DFT results

Task: estimate the transition-state theory on r²SCAN+rVV10 result for the reaction O-BMe2* + NH3 → O-BMe(NH2)* + CH4 (co-reactant's ligand exchange; following O-H* + BMe3 → O-BMe2* + CH4; the grafted B is bonded to one O of the surface) on (101) face of α-cristobalite (SiO₂) bearing 4.9 single silanols (≡Si–OH) per square nanometre (1.63 nm² cell) (remark: this method missed its lab check on barriers).
Answer: decadic logarithm of the rate of passage over the barrier (s⁻¹ per empty site) starting from gas at 1 Torr and 100 °C -8.6, decadic logarithm of the rate of passage over the barrier (s⁻¹ per empty site) starting from gas at 1 Torr and 200 °C -6.9, decadic logarithm of the rate of passage over the barrier (s⁻¹ per empty site) starting from gas at 1 Torr and 300 °C -5.9, decadic logarithm of the rate of passage over the barrier (s⁻¹ per empty site) starting from gas at 1 Torr and 400 °C -5.1, log10 of the rate constant (s⁻¹) for reaction from the adsorbed state at 100 °C -7.9 and log10 of the rate constant (s⁻¹) for reaction from the adsorbed state at 200 °C -3.8